Co4 Ir2 Mo1 Ta1 (space group #38), neutral V(Ta) defect, supercell size: 32 atoms; r²SCAN; mean radial displacement of the defect's first coordination shell (positive outward) -0.066 Å; maximum host-atom displacement 0.125 Å
ordered Mg0.2Cd0.6Hg0.2Se0.2Te0.8 (space group #8); r²SCAN; incompressibility 41 GPa